* hexagonal iron germanide, non-spin-polarized: WC (remark: doubtful) mean density of states in a window of roughly ±0.4 eV centred on EF 1.567 states/eV per atom
* ZrTa₂C₃ in P3̄m1, under biaxial strain of +2.4% in the (0001) plane: DFT (PBEsol) mean density of states in a window of roughly ±0.4 eV centred on EF 0.281 states/eV per atom, E_strain 22.58 meV/atom, average in-plane stress (tensile positive) 13.15 GPa
* niobium diarsenide in Pa3̄: r2SCAN meta-GGA mean density of states in a window of roughly ±0.4 eV centred on EF 1.101 states/eV per atom
* TaW₃S₆Te₂ in P6̄m2, under biaxial strain of +1.5% in the (0001) plane: PBE+D3(BJ) (remark: doubtful) mean density of states in a window of roughly ±0.4 eV centred on EF 0.230 states/eV per atom
* NbZr₃Se₈ in Pmm2, lattice fixed to that of NbMo₃Se₈: PBE+D3(BJ) mean density of states in a window of roughly ±0.4 eV centred on EF 0.650 states/eV per atom
* Ge3Ga2Te6 in R3m, +3% biaxial strain in the (0001) plane: rev-vdW-DF2 mean density of states in a window of roughly ±0.4 eV centred on EF 0.364 states/eV per atom, E_strain 11.90 meV/atom, average in-plane stress (tensile positive) 2.214 GPa
* TiTa₃O₈ in P2/m: DFT (PBE) mean density of states in a window of roughly ±0.4 eV centred on EF 0.441 states/eV per atom, spin polarization around the Fermi energy 18.44 %, maximum local spin moment 0.477 μ_B
* TaWTiN₃ in P6̄: DFT (PBE) mean density of states in a window of roughly ±0.4 eV centred on EF 0.149 states/eV per atom
* Na₂Pd₃Ni₃Ge₄ in P6/mmm, uniaxially strained by +1% along [0001]: DFT (PBE) mean density of states in a window of roughly ±0.4 eV centred on EF 0.400 states/eV per atom, E_strain 0.893 meV/atom, tension-positive uniaxial stress 1.518 GPa
* NaMo₃O₉ in P6/mmm: DFT-LDA mean density of states in a window of roughly ±0.4 eV centred on EF 0.155 states/eV per atom
* MnFe₃Ni₁₂ in P4/mmm: r2SCAN meta-GGA mean density of states in a window of roughly ±0.4 eV centred on EF 0.528 states/eV per atom, spin polarization around the Fermi energy -45.36 %, maximum local spin moment 3.520 μ_B
* WTi₃Se₃Te₅ in P3m1, lattice fixed to that of WMo₃Se₃Te₅: vdW-DF-C09 mean density of states in a window of roughly ±0.4 eV centred on EF 0.600 states/eV per atom
* HfNb₅C₃N₃ in Cm: r2SCAN meta-GGA mean density of states in a window of roughly ±0.4 eV centred on EF 0.336 states/eV per atom
* Ti₃NbCo₈ in R3m, under biaxial strain of -1.5% in the (112̄0) plane: DFT (PBEsol) (remark: doubtful) mean density of states in a window of roughly ±0.4 eV centred on EF 1.392 states/eV per atom
* CoNiSi₄ in R3̄m, under biaxial strain of -1.6% in the (0001) plane: DFT (PBEsol) mean density of states in a window of roughly ±0.4 eV centred on EF 0.190 states/eV per atom, E_strain 8.041 meV/atom, average in-plane stress (tensile positive) -6.225 GPa
* Hf₂Ti₅N₇ in C2/m, C2/m ordering, 43% unlike pairs: DFT (PBE) mean density of states in a window of roughly ±0.4 eV centred on EF 0.389 states/eV per atom, E_rel (reference: C2/m ordering, 52% unlike pairs) -7.219 meV/atom
* MoV₃Se₈ in C2/m: DFT-LDA mean density of states in a window of roughly ±0.4 eV centred on EF 0.726 states/eV per atom, spin polarization around the Fermi energy 5.19 %, maximum local spin moment 0.930 μ_B
* Ba3Zr2S4Te3 in I4mm: RPBE mean density of states in a window of roughly ±0.4 eV centred on EF 0.166 states/eV per atom
* ZrMoSi₄ in P2, +1.6% uniaxial deformation along [001], cell otherwise fixed: DFT (PBE) mean density of states in a window of roughly ±0.4 eV centred on EF 0.318 states/eV per atom, E_strain 3.182 meV/atom, tension-positive uniaxial stress 4.191 GPa
* TaNbAl10 in P312, +2.25% biaxial strain in the (0001) plane: DFT (PBE) (remark: doubtful) mean density of states in a window of roughly ±0.4 eV centred on EF 0.457 states/eV per atom
* TiRu3O8 in C2/m, -3% uniaxial strain along [001]: r2SCAN meta-GGA mean density of states in a window of roughly ±0.4 eV centred on EF 0.627 states/eV per atom, E_strain 3.464 meV/atom, tension-positive uniaxial stress -3.282 GPa
* Co₂Ni₃Si₁₀ in Immm, under biaxial strain of +1% in the (001) plane: DFT (PBEsol) mean density of states in a window of roughly ±0.4 eV centred on EF 0.187 states/eV per atom, E_strain 2.639 meV/atom, average in-plane stress (tensile positive) 3.216 GPa
* MoV3O8 in C2/m, -1.5% biaxial strain in the (001) plane: DFT (PBEsol) mean density of states in a window of roughly ±0.4 eV centred on EF 0.616 states/eV per atom, spin polarization around the Fermi energy 23.79 %, maximum local spin moment 0.703 μ_B
* Nb₃MoS₈ in P6̄m2: PBE+D3(BJ) (remark: doubtful) mean density of states in a window of roughly ±0.4 eV centred on EF 0.526 states/eV per atom